DFT results

At the rev-vdW-DF2 level, Al(C2H5)Cl2 adsorbed on the Al/Ir-terminated IrAl(110) surface shows a shortest Al-Ir distance (adsorbate Al, surface Ir) of 2.46 Å, a minimum Al-Al bond length between adsorbate and surface of 3.02 Å, a shortest Cl-Ir distance (adsorbate Cl, surface Ir) of 2.55 Å, a shortest Cl-Al distance (adsorbate Cl, surface Al) of 2.45 Å, an aluminum–carbon bond length in the adsorbate of 1.97 Å and a C–C bond length in the adsorbate of 1.53 Å. According to rev-vdW-DF2, adsorbed AlCl3 on Ir(111) has a shortest Al-Ir distance (adsorbate Al, surface Ir) of 2.45 Å, a shortest Cl-Ir distance (adsorbate Cl, surface Ir) of 2.47 Å and a largest Al-Cl bond length inside the adsorbate of 2.27 Å.